Calculated properties

compound & symmetry & case & functional & remark & result \\
\hline
gas-phase dissociative ionization e⁻ + MoCl3(NMe2) → MoCl3⁺ + NMe2 + 2 e⁻ & - & - & ωB97M-V//ωB97X-D3(BJ) & not checked against measurements & thermochemical threshold at 0 K 11.87 eV \\
amorphous HfO$_2$ surface with an OH density of 6.7 nm⁻² & - & reaction [C11H19O2]* + HfCp(NMe2)3 → NMe2* + [C11H19O2]Hf(C5H5)(NMe2)2* (HfCp(NMe2)3 = (cyclopentadienyl)tris(dimethylamido)hafnium) at a full inhibitor layer of 2,2,6,6-tetramethyl-3,5-heptanedione (enol) (bound by Hthd + OH* → C11H19O2* + H2O; 1.7 per nm²), lateral cell area 1.19 nm², under 10 Pa of gas & transition-state theory on rev-vdW-DF2//r²SCAN+rVV10 & not checked against measurements; from a constrained structure, not a true saddle; one patch of a glass that a learned potential made; the final products' energy is unknown; with estimated vibrations & log10 of the net turnover frequency in s⁻¹ at 150 °C, neglecting competing reactions -56.8; log10 of the net turnover frequency in s⁻¹ at 250 °C, neglecting competing reactions -47.3; log10 of the net turnover frequency in s⁻¹ at 350 °C, neglecting competing reactions -40.9 \\
model 2 of SiO$_2$ on polar 4H-SiC surfaces & - & Si atom (bonded to 4 C at 1.85 to 1.88 Å; 1.8 Å from the defect's centre; 1.4 Å into the 4H-SiC from the interface at the C face (000-1) of 4H-SiC) at a C dangling bond (backed by three Si) (charge 0; spin moment 1 μB; 1.0 Å into the 4H-SiC from the interface at the C face (000-1) of 4H-SiC) in a stack & HSE06 ΔSCF & atoms' shifts narrowly missed their lab check; one small model of the interface; the mean of any spin-split line; the frozen core made Si's shifts 12% too large in test molecules & Si 2p binding energy shift with respect to the average in the interior of defect-free 4H-SiC 0.12 eV \\
amorphous In-Ga-Zn-O (In:Ga:Zn = 4:1:1) & - & In atom (bonded to 6 O at 2.06 to 2.33 Å) (the higher in coupling of 2 such), quenched sample no. 4, free of defects & r²SCAN & such values missed their lab check, which had only other elements; a learned potential made the glass & C_Q (e²qQ/h) of ¹¹⁵In 108 MHz; η$_Q$ 0.31 \\
pristine NiSi(010) in the Pnma setting, where b is the smallest lattice parameter & - & (dimethylamino)trimethylsilane adsorbed, slab cell with a surface area of 1.13 nm² & rev-vdW-DF2//r²SCAN+rVV10 & not checked against measurements; the slab has a lower form & adsorption energy of the intact molecule, negative when bound -1.28 eV \\
interstitial hydrogen in amorphous indium zinc oxide (In:Zn = 1:1) & - & realization no. 4 of the 162-atom cell & DD-PBE0 & a learned potential made the glass; not checked against measurements; corrected for the glass's own relaxation & charge transition level ε(+1/-1) below the CBM using the lowest-energy site of each charge state (-1 state restricted to the hydride) -0.91 eV; depth of the thermodynamic transition level ε(+1/-1) below the CBM, using the most stable site for each charge -0.43 eV \\
gas-phase protolysis Ir(MeCp)(chd) + N2H4 → Ir(NH2NH)(chd) + MeCpH & - & MeCpH: 1-methylcyclopentadiene, chd: 1,3-cyclohexadiene & ωB97X-D3(BJ) & - & S(TS) − S(separated reactants) at 298 K and 1 bar on the singlet spin surface -183.8 J/(mol K); ZPE contribution to ΔH‡ relative to the separated reactants on the singlet surface -9.2 kJ mol⁻¹ \\
gaseous Ti(OiPr) & - & name: isopropoxotitanium & PBE0-D3(BJ)//ωB97X-D3(BJ) & not checked against measurements; a ground state's spin is unsure & vertical IE 6.22 eV; adiabatic ionization potential 5.96 eV; EA (vertical) 0.57 eV; EA_adiab 0.62 eV \\
MnBr(CO)5⁻(g) → Mn(CO)5(g) + Br⁻(g) & - & - & ωB97M-V//ωB97X-D3(BJ) & not checked against measurements & D(0 K) 0.94 eV \\
diffusion of the interstitial H along the Σ5 (310)[001] symmetric tilt grain boundary in diamond-cubic Si & - & q = +1 & DD-PBE0 & not checked against measurements; no finite-size charge correction & activation energy for migration along [001] 0.77 eV; activation energy for migration along [1-30] 0.73 eV; minimum migration barrier over directions, relative to the bulk value 0.27 eV \\
cyclo-CH$_2$CH$_2$CHCHCH adsorbed on the N/Ti-terminated TiN(100) surface & - & - & r²SCAN+rVV10//rev-vdW-DF2 & the same calculation in rev-vdW-DF2 missed its lab check & energy of formation from CH$_4$(g) and H$_2$(g) 5.06 eV \\
β-Ga$_2$O$_3$:W (C2/m, [W] = 6.3×10²⁰ cm⁻³, on 1.67% of Ga sites) & - & uncharged dopants in a regular array, each next to 6 oxygen atoms, r2SCAN lattice as before doping, mirror-only site symmetry, SOC ignored & r²SCAN & the same calculation in HSE06 missed its lab check; dopant states pin the Fermi level, so the carrier count is an estimate & calculated E$_g$(doped) − E$_g$(undoped), taken between host-like band edges 0.063 eV \\
La$_4$As$_3$ & I-43d & r²SCAN geometry & LAK + Boltzmann transport with a constant mean free path & the same calculation in r2SCAN missed its lab check; without dispersion, so weakly bound layers or chains may lie too far apart; the mean Hall coefficient's sign depends on the scattering that is assumed & initial slope dρ_H/dB of the ordinary Hall resistivity at 295 K (negative if electron-like) -1.22 ×10⁻¹⁰ m³/C \\
O vacancy occupied by a single H atom in a-Ga$_2$O$_3$ & - & - & DD-PBE0 & a learned potential made the glass; not checked against measurements & SD over sites of the vacancy-filling reaction energy per H atom, H$_2$ gas as source, charge 0 before and +1 after filling, E$_F$ = E$_{CBM}$ 0.35 eV; SD over sites of the vacancy-filling reaction energy per H atom, H$_2$ gas as source, charge +2 before and +1 after filling, E$_F$ = E$_{CBM}$ 0.49 eV \\
cubic ZrN & - & scandium dopant on a zirconium site (Sc$_{Zr}$) & GGA-PBEsol & not checked against measurements & elastic dipole P, with P$_{ij}$ = P δ$_{ij}$ (positive for expansion of the host) -2.3 eV \\
(110) surface of rhodium & - & - & RPBE & - & vacuum work function 4.50 eV \\